## niobium gallium carbide (R-3m)
r2SCAN results
density ρ: 7.609 g cm⁻³
mean nearest-neighbour distance: 2.347 Å
lattice constant a: 3.149 Å
unit-cell parameter c: 20.39 Å
mean distance d_avg of the 3 nearest atoms from the Nb site: 2.178 Å
experiment: Nb2GaC (P63/mmc): density 7.73 g/cm³

## ScCoC2 (Amm2)
PBEsol results
density ρ: 5.193 g cm⁻³
mean nearest-neighbour distance: 1.771 Å
lattice constant a: 3.205 Å
length of lattice vector b: 4.429 Å
unit-cell parameter c: 5.763 Å
mean distance d_avg of the 4 nearest atoms from the Co site: 1.902 Å

## Y3TaSe7 (Cmcm)
r2SCAN results
density ρ: 5.674 g cm⁻³
mean nearest-neighbour distance: 2.672 Å
lattice constant a: 9.263 Å
length of lattice vector b: 13.23 Å
unit-cell parameter c: 9.555 Å
first-shell ⟨d⟩ at the Se site: 2.745 Å

## YRh2GaGe (P4/nmm)
PBEsol results
density ρ: 8.428 g cm⁻³
mean nearest-neighbour distance: 2.571 Å
lattice constant a: 4.081 Å
unit-cell parameter c: 10.34 Å
mean distance d_avg of the 5 nearest atoms from the Ge site: 2.435 Å

## MgHg5Se2Te4 (P3m1)
PBEsol results
density ρ: 7.223 g cm⁻³
mean nearest-neighbour distance: 2.745 Å
lattice constant a: 4.509 Å
mean distance d_avg of the 4 nearest atoms from the Hg site: 2.763 Å

## Li2Al2SeS3 (Amm2), P1 configuration, 50% heteroatomic pairs
HSE06 results
density ρ: 2.447 g cm⁻³
mean nearest-neighbour distance: 2.281 Å
lattice constant a: 7.833 Å
length of lattice vector b: 7.742 Å
unit-cell parameter c: 10.88 Å

## lead zinc tungstate (Fm-3m)
r2SCAN results
density ρ: 9.818 g cm⁻³
mean nearest-neighbour distance: 2.122 Å
lattice constant a: 8.010 Å
mean distance d_avg of the 6 nearest atoms from the Zn site: 2.080 Å

## Cd2Mg3S3Se2 (Imm2)
r2SCAN results
density ρ: 3.662 g cm⁻³
mean nearest-neighbour distance: 2.499 Å
lattice constant a: 4.143 Å
length of lattice vector b: 4.158 Å
unit-cell parameter c: 29.06 Å
mean distance d_avg of the 4 nearest atoms from the Mg site: 2.493 Å

## MoCrGaC (P-3m1)
r2SCAN results
density ρ: 7.919 g cm⁻³
mean nearest-neighbour distance: 2.189 Å
lattice constant a: 2.938 Å
unit-cell parameter c: 12.88 Å
mean distance d_avg of the 3 nearest atoms from the Cr site: 1.977 Å

## silver tetracyanoborate (P-43m), ε_[001] = +1.6%, uniaxial
HSE06 results
density ρ: 1.911 g cm⁻³
mean nearest-neighbour distance: 1.307 Å
shortest bond length from C to its first coordination sphere: 1.151 Å
largest C–ligand distance in the first coordination shell: 1.151 Å
average transverse strain: -0.755 %
experiment: unstrained AgBC4N4 (cubic, P-43m): density 1.964 g/cm³ (X-ray density)

## MnCu2NiTe4 (P-42m)
r2SCAN results
density ρ: 6.352 g cm⁻³
mean nearest-neighbour distance: 2.542 Å
lattice constant a: 5.841 Å
unit-cell parameter c: 5.755 Å
mean distance d_avg of the 4 nearest atoms from the Ni site: 2.505 Å

## Sr2RhFeSn2 (P-4m2)
PBEsol results
remark: not the ground state
density ρ: 6.249 g cm⁻³
mean nearest-neighbour distance: 2.839 Å
lattice constant a: 4.579 Å
unit-cell parameter c: 7.240 Å
mean distance d_avg of the 4 nearest atoms from the Sn site: 2.646 Å

## GaAl3As4 (P-43m)
PBEsol results
density ρ: 4.085 g cm⁻³
mean nearest-neighbour distance: 2.459 Å
lattice constant a: 5.678 Å
mean distance d_avg of the 4 nearest atoms from the As site: 2.459 Å

## Y3La3Ta2O14 (C2)
r2SCAN results
density ρ: 6.704 g cm⁻³
mean nearest-neighbour distance: 2.119 Å
lattice constant a: 10.74 Å
length of lattice vector b: 7.669 Å
unit-cell parameter c: 7.634 Å
β angle of the conventional unit cell: 90.02 °

## aluminum vanadate (I41/amd)
HSE06 results
density ρ: 3.622 g cm⁻³
mean nearest-neighbour distance: 1.717 Å
lattice constant a: 5.688 Å
unit-cell parameter c: 8.046 Å
mean distance d_avg of the 8 nearest atoms from the Al site: 2.560 Å

## IrCo3Ni3 (R3m)
r2SCAN results
density ρ: 11.31 g cm⁻³
mean nearest-neighbour distance: 2.470 Å
lattice constant a: 2.550 Å
unit-cell parameter c: 42.64 Å
mean distance d_avg of the 12 nearest atoms from the Ir site: 2.587 Å

## CsLaO2 (R-3m)
PBEsol results
density ρ: 6.129 g cm⁻³
mean nearest-neighbour distance: 2.616 Å
lattice constant a: 3.737 Å
unit-cell parameter c: 20.42 Å
mean distance d_avg of the 6 nearest atoms from the La site: 2.452 Å

## PrNiSi (I41md)
PBEsol results
density ρ: 6.902 g cm⁻³
mean nearest-neighbour distance: 2.539 Å
lattice constant a: 3.979 Å
unit-cell parameter c: 13.84 Å
mean distance d_avg of the 12 nearest atoms from the Pr site: 3.043 Å

## C6H8N2Te2 (P21/c), at 4.5 GPa
r2SCAN+D3(BJ) results
density ρ: 3.321 g cm⁻³
mean nearest-neighbour distance: 1.320 Å
first-shell ⟨d⟩ at the Te site: 2.729 Å

## CaNiN (P4/mmm)
PBEsol results
density ρ: 4.292 g cm⁻³
mean nearest-neighbour distance: 1.998 Å
lattice constant a: 3.534 Å
unit-cell parameter c: 3.494 Å
mean distance d_avg of the 4 nearest atoms from the Ca site: 2.499 Å

## Cu4CrTe3Se (Cm)
PBEsol results
density ρ: 6.598 g cm⁻³
mean nearest-neighbour distance: 2.437 Å
lattice constant a: 8.063 Å
length of lattice vector b: 8.167 Å
unit-cell parameter c: 7.065 Å
β angle of the conventional unit cell: 123.8 °

## tricopper antimonide (Pm-3m)
r2SCAN results
density ρ: 8.975 g cm⁻³
mean nearest-neighbour distance: 2.734 Å
lattice constant a: 3.866 Å
mean distance d_avg of the 12 nearest atoms from the Cu site: 2.734 Å

## rock-salt mercuric oxide (Fm-3m)
rev-vdW-DF2 results
density ρ: 12.28 g cm⁻³
mean nearest-neighbour distance: 2.447 Å
lattice constant a: 4.893 Å
minimum Hg–neighbor distance d_min: 2.447 Å
experiment: HgO (montroydite, Pnma): density 11.193 g/cm³ (X-ray density from cell volume, diffraction)

## CuSc4MnSe8 (R3m)
r2SCAN results
density ρ: 4.625 g cm⁻³
mean nearest-neighbour distance: 2.544 Å
lattice constant a: 7.799 Å
unit-cell parameter c: 19.02 Å
first-shell ⟨d⟩ at the Sc site: 2.677 Å